SrPd5 (P6/mmm)
functional: DFT-r2SCAN
remark: not checked against measurements
Sr-s fraction of the projected DOS at the Fermi energy: 1 %
Sr d-orbital share of the PDOS at EF: 1 %
Pd-s fraction of the projected DOS at the Fermi energy: 9 %
Pd-p fraction of the projected DOS at the Fermi energy: 2 %
Pd d-orbital share of the PDOS at EF: 87 %

hafnium-doped wurtzite AlN (12.5% of the cation sites) with 4.17% compensating cation vacancies, stress-free, one quasi-random Al40Hf6N48 cell, single domain
functional: DFT-PBEsol
remark: not checked against measurements
e33: 2.58 C/m²
e31: -0.62 C/m²
e15: -0.26 C/m²
piezoelectric modulus e31,f of a laterally clamped film: -1.85 C/m²